* LiBe2SiGe in P4/nmm: DFT-PBE D_calc 2.942 g/cc, nearest-neighbor distance averaged over all atoms 2.376 Å, cell length a 3.747 Å, c lattice constant 10.10 Å, mean bond length between the Si site and its 5 nearest neighbours 2.298 Å
* NiZnO4 in Amm2: rev-vdW-DF2 D_calc 5.523 g/cc, nearest-neighbor distance averaged over all atoms 1.928 Å, cell length a 3.685 Å, b-axis lattice constant 2.953 Å, c lattice constant 10.39 Å, mean bond length between the Zn site and its 6 nearest neighbours 2.059 Å
* In5AlBi6 in P-4m2: DFT-PBEsol D_calc 8.944 g/cc, nearest-neighbor distance averaged over all atoms 3.084 Å, cell length a 4.871 Å, c lattice constant 14.52 Å, mean bond length between the Al site and its 4 nearest neighbours 3.034 Å
* ZnMnF4 in P4/mmm: DFT-PBE D_calc 4.756 g/cc, nearest-neighbor distance averaged over all atoms 2.223 Å, cell length a 3.642 Å, c lattice constant 5.167 Å, mean bond length between the Zn site and its 8 nearest neighbours 2.217 Å